Ga-I, (1 0 0) surface, d_slab = 4.5 Å; BLYP; work function 3.79 eV; vs measured: Ga (orthorhombic, Cmce): work function = 4.2 eV
Cu3Au-type ScPt₃, (1 1 1) surface, d_slab = 4.6 Å; r²SCAN; work function 4.80 eV
Ni, (0 0 1) surface, d_slab = 3.5 Å; GGA-PBE; work function 5.01 eV; vs measured: work function = 5.22 eV ((001) face)
MgAg₃ (I4/mmm), (1 0 0) surface, d_slab = 10.2 Å; GGA-PBEsol; work function 4.05 eV
HfC, film, in (110) orientation,, ca. 14 Å thick; GGA-PBE; work function 3.52 eV
CrB-type CaSi (Cmcm), (0 0 1) surface, d_slab = 7.7 Å; r²SCAN; work function 3.52 eV
WMo (Pmm2), (010) surface, 20.0 Å film; GGA-PBE; work function 4.80 eV
ZrN, film, in (10-10) orientation,, ~8 Å thick, outermost Zr replaced by Hf; HSE (remark: doubtful: this k-mesh is coarse for a metal); work function 3.69 eV
MnFeB₈ (P2/m), (1 1 0) surface, d_slab = 5.0 Å; r²SCAN; work function 5.10 eV
TiReSi, film, in (10-10) orientation,, ≈8-Å-thick layer with the outermost Re substituted by Mo, indices in the ordered crystal's lattice basis; r²SCAN+SOC; work function 4.46 eV
TaB2, (11-20) film, about 9 Å thick, with Mn for the outermost Ta; GGA-PBEsol; work function 5.39 eV
FeSb₂ (Pnnm), (0 1 0) surface, d_slab = 9.6 Å; WC (remark: doubtful); work function 4.67 eV